compound; symmetry; theory; formation energy per atom [eV per atom]
CsBrF2; R-3m; r²SCAN-L; -1.88
Sc4PAsBi2; P2/m; HSE06; -1.22
NbFeCoSi; F-43m; BEEF-vdW; -0.39
Mg2ScWS6; R3; PBEsol; -1.13
NbPd2; Immm; RPA@r²SCAN; -0.47
Ca3AuN; Pm-3m; MACE-MPA-0 (machine-learned potential); -0.78
GaAl3AsSb3; P3m1; r²SCAN; -0.28
In4Al2N3Sb3; P3m1; r²SCAN; 0.07
Heusler MnRh2Sn; -; HSE06; -0.81
LaAgOSe; P4/nmm; PBEsol; -2.03
Ca2Cd2AsS2Cl; Imm2; r²SCAN; -1.43
Ba3Pb2SnS6; C2; MACE-MPA-0 (machine-learned potential); -1.28
Pd5InGe; P4/mmm; MACE-MPA-0 (machine-learned potential); -0.50
K2NiF4-type rubidium tetrafluorozincate; -; LDA; -2.81
Ca4Rh2NiPdZn2; Cm; PBEsol; -0.44
Ba2InO4; I4/mmm; SevenNet-0 (machine-learned potential); -2.08